Computed values

NbMoN2 (Pmc2_1, No. 26) by GGA-PBEsol -> room-temperature resistivity 23.1 μΩ cm
Sr2Si3Al (P-6m2, No. 187) by r²SCAN -> room-temperature resistivity 46.8 μΩ cm
GaAl2N2P (P3m1, No. 156), uniaxial [11-20] strain of -1.5% by GGA-PBEsol -> room-temperature resistivity 43.7 μΩ cm
Mo2CuRh (P4/mmm), on the lattice of Mo2IrRh by GGA-PBEsol -> room-temperature resistivity 34.9 μΩ cm
Rh2PtCuAl4 (C222, No. 21) by r²SCAN -> room-temperature resistivity 13.1 μΩ cm
Y2PtAg (Amm2, No. 38) by r²SCAN -> room-temperature resistivity 20.3 μΩ cm
ordered Hf0.5Zr0.5TaSi (Fmm2, No. 42) by GGA-PBEsol -> room-temperature resistivity 26.9 μΩ cm
CaHfNbIr2 (I-4m2, No. 119), in the unit cell of CaTiNbIr2 by GGA-PBEsol -> room-temperature resistivity 25.6 μΩ cm
SrLaAu2P2 (P-3m1, No. 164) by r²SCAN -> room-temperature resistivity 95.7 μΩ cm
RuNiSi2 (Cm) by GGA-PBEsol -> room-temperature resistivity 46.5 μΩ cm
tetragonal SrCuO2, uniaxial [110] strain of +2.4% by r²SCAN -> room-temperature resistivity 13.1 μΩ cm
ZrNbVN3 (P-3m1) by GGA-PBEsol -> room-temperature resistivity 32.9 μΩ cm